We ran DFT (r2SCAN) on CaMg3Cu [#65] and found that its average volume per atom is 22.9 Å³/atom.
We ran hybrid DFT (HSE06) on Bi2O2(SO3) [#1] and found that its computed band gap is 3.17 eV.
We ran DFT (r2SCAN) on Ca2Pt8Si [#187] and found that its mass per unit volume is 13.81 g/cm3, its decomposition energy (negative if stable) is 76 meV per atom, its cohesive energy is 5.65 eV/atom and its total density of states (TDOS) at EF is 0.64 per eV per atom.
We ran DD-r2SCANH with spin-orbit coupling on K3InP2 [#72] and found that its DD-r2SCANH minimum direct gap minus fundamental gap is 0.02 eV.
We ran G0W0 from r2SCAN, before the exciton on ordered In0.2Al0.8Sb [#44] and found that its one-shot GW bandgap before subtracting the exciton binding energy is 1.83 eV.
When a (3 3 1)-oriented Ta2TcOs surface [#225] is calculated with DFT (r2SCAN), the E_vac − EF is 4.28 eV.
We ran r2SCAN+rVV10 on a (2 1 0)-oriented La3MgN surface [#221] and found that its E_vac − EF is 2.70 eV.
When the (0001) surface of ScHf3Zr2 [P-62m] is calculated with DFT (r2SCAN), the surface formation energy is 1.84 J/m^2.